triclinic NaBaAgSnTe3S (P1)
functional: PBEsol
remark: doubtful: the cell and its end members may not have kept one structure
energy of mixing from NaBaAgSnS4 and NaBaAgSnTe4 in the I-4 structure: 8.130 meV/atom